Computed values

| Compound | Space group | System | Theory | Remark | Result | lab value |
|---|---|---|---|---|---|---|
| Sc3PdAg3O8 | C2/m | Cu substituting for Ag (site 2 of 2), 1 in 6 | r²SCAN+D3(BJ) | - | theoretical widest gap near the Fermi level 0.832 eV; theoretical gap between filled and empty levels 0.832 eV | - |
| double perovskite Sr₂AlNbO₆ | - | Fe_Al defect, 1-in-4 replacement | r²SCAN | - | lattice constant a 7.831 Å; mean distance from the doped site to its 6 nearest neighbours 1.969 Å; change in volume per atom 1.673 % | - |
| Hf3Ta4C7 | P1 | neutral C vacancy (site 5 of 7), 42-atom cell, from the pure elements | HSE06 | doubtful: it includes the strain energy of another functional's geometry | formation energy 1.3 eV | - |
| YbGa | Pm-3m | - | PET-OMat-S (machine-learned potential) | - | shear modulus (Hill average) 22.66 GPa; Young's modulus (Hill average) 60.84 GPa; elastic constant C11 73.83 GPa; elastic constant C12 59.42 GPa; elastic constant C44 46.40 GPa; Poisson's ratio (Hill average) 0.342 | - |
| Sr2AgZn4Ga3 | P-4m2 | neutral Ag-on-Zn antisite (site 3 of 3), 30-atom cell, from the pure elements | GAM | doubtful: it includes the strain energy of another functional's geometry | formation energy 0.2 eV | - |
| α-TeVO4 | P21/c | (001) surface, 18.1 Å film | PBEsol | - | net magnetic moment 0.2 μB per atom | - |
| barium gold silicide (Ba₂AuSi) | R3m | neutral V_Ba defect (site 2 of 2), 28-site supercell, all Δμ = 0 relative to the elemental phases | r²SCAN+SOC | doubtful: it includes the strain energy of another functional's geometry | formation energy 2.2 eV | - |
| intermetallic Y₅ScAl₄(110) slab | P4/mmm | 5.0-Å-thick slab | r²SCAN+SOC | - | work function 3.0 eV | - |
| scandium silicide (Sc₅Si₃) | P6₃/mcm | As_Sc defect (8-fold site), 1-in-20 replacement | r²SCAN+SOC | - | density of states within about 0.4 eV of the Fermi level 0.620 states/eV per atom | - |
| hafnium silicide (Hf₂Si) | - | (100)-oriented film, ~10 Å thick | PBEsol | - | work function 3.1 eV | - |
| Cu₂Cr₃AsS₈ | R3̄m | neutral Cr_Cu defect, 28-site supercell, all Δμ = 0 relative to the elemental phases | PBEsol | - | formation energy 0.0 eV | - |
| copper manganese germanide (CuMn₂Ge₂) | Pmma | neutral Cᵢ defect, cell size N_atoms = 30 | HISS | - | density of states within about 0.4 eV of the Fermi level 0.260 states/eV per atom; spin polarisation near the Fermi level -2.68 %; net spin moment of the cell 42.39 μB; largest spin moment on one atom 3.912 μB | - |
| Pd₇InSb₂As₂(100) slab | C2/m | 8.1-Å-thick slab | r²SCAN | - | surface energy 1.0 J/m² | - |
| neptunium palladium silicide (NpPd₂Si₂) | I4/mmm | - | rVV10 | not the ground state | net magnetic moment 0.7 μB per atom | - |
| intermetallic Ni₂AgSn₄(0001) slab | R3̄m | 8.8-Å-thick slab | BEEF-vdW | - | work function 4.4 eV | - |
| MgGdAg | P31m | Hf substituting for Gd, 1 in 9 | PET-OMat-S (machine-learned potential) | not the ground state | substitution energy 1.4 eV | - |
| intermetallic Ca₃IrSn₃(110) slab | C2/m | 8.4-Å-thick slab | vdW-DF2 | - | density of states within about 0.2 eV of the Fermi level 0.458 states/eV per atom | - |
| Sc12TiIn3 | P4/mmm | Mg substituting for In (site 1 of 2), 1 in 6 | r²SCAN | - | lattice constant a 4.505 Å; lattice constant c 18.26 Å; mean distance from the doped site to its 12 nearest neighbours 3.207 Å; change in volume per atom 0.465 % | - |
| ordered In₀.₆₂₅Ga₀.₃₇₅Se | P3m1 | Zn_In defect (site 5 of 5), 1-in-15 replacement | r²SCAN+D3(BJ) | doubtful | net spin moment of the cell 0.125 μB; largest spin moment on one atom 0.014 μB | - |
| nickel gallium antimonide (Ni₅Ga₂Sb) | I4/mmm | neutral Sb_Ga defect, cell size N_atoms = 32 | HSE06 | - | density of states within about 0.4 eV of the Fermi level 0.359 states/eV per atom | - |
| manganese iron boride (Mn₂FeB₂) | P4/mbm | - | MACE-MPA-0 (machine-learned potential) | - | shear modulus (Hill average) 174.6 GPa; Young's modulus (Hill average) 413.9 GPa; elastic constant C11 447.2 GPa; elastic constant C12 116.5 GPa; elastic constant C13 143.5 GPa; elastic constant C33 297.4 GPa | - |
| intermetallic Ni₄Co₈Pd₃Pt | P3m1 | - | PBEsol | - | density of states within about 0.4 eV of the Fermi level 1.067 states/eV per atom; spin polarisation near the Fermi level -56.94 %; shear modulus (Hill average) 98.24 GPa; Young's modulus (Hill average) 257.5 GPa; elastic constant C11 382.6 GPa; elastic constant C12 164.9 GPa | - |
| rock-salt InAs | Fm3̄m | Au_In defect, 1-in-27 replacement | r²SCAN | - | lattice constant a 5.673 Å; mean distance from the doped site to its 6 nearest neighbours 2.696 Å; change in volume per atom -0.617 % | - |
| SnPt3S4Se4 | Cm | neutral Se vacancy (site 4 of 4), 36-atom cell | rVV10 | - | mean outward shift of the defect site's first shell of neighbours -0.020 Å; largest shift of a host atom 0.120 Å | - |
| intermetallic Mn₂Co₃Ni₃ | P4mm | - | HSE06 | doubtful: the cell isn't fully relaxed | density of states within about 0.4 eV of the Fermi level 0.241 states/eV per atom; spin polarisation near the Fermi level -20.93 %; largest spin moment on one atom 3.935 μB | - |
| MgAlB4 | P6/mmm | (11-20) surface, 9.1 Å film | HSE06 | - | theoretical band gap 0.0 eV | bulk MgAlB4 (phase not stated): band gap 0 eV (a metal, no gap) |
| ordered YP₀.₈Sb₀.₂ | R3̄m | - | rev-vdW-DF2 | - | density of states within about 0.2 eV of the Fermi level 0.160 states/eV per atom | - |
| 1T-PdSe2 | P-3m1 | - | rVV10 | - | density of states within about 0.4 eV of the Fermi level 0.433 states/eV per atom | - |
| SrSnO3 | Imma | Hf substituting for Sr, 1 in 8 | AM05 | doubtful: it includes the strain energy of another functional's geometry | substitution energy 1.4 eV | - |
| niobium tungsten molybdenum silicide (NbWMo₂Si₈) | I4/mmm | neutral W_Mo defect, cell size N_atoms = 24 | HSE06 | - | density of states within about 0.4 eV of the Fermi level 0.183 states/eV per atom | - |
| scandium selenide (Sc₅Se₄) | I4/m | - | LDA | - | density of states within about 0.4 eV of the Fermi level 0.847 states/eV per atom | - |
| Ba2ZnBi2 | Cmc21 | - | PBEsol | - | theoretical band gap 0.0 eV | - |